Computed values

According to HSE06, HgZn3SeTe3 (space group R3m, no. 160) (P = 3 GPa) has a calculated lowest direct band-gap energy E_dir of 0.794 eV. According to TASK, bismuth oxyselenide (space group I4/mmm, no. 139) (strained +2.4% in shear between [100] and [001]) has a calculated lowest direct band-gap energy E_dir of 2.323 eV. According to DD-RSH-CAM, CdRh2O4 (space group Fd-3m) has a calculated lowest direct band-gap energy E_dir of 3.631 eV. At the r²SCANh level, Ba4N2HI (space group R-3m, no. 166) (+1.5% strain applied along the [0001] axis) shows a calculated lowest direct band-gap energy E_dir of 2.062 eV.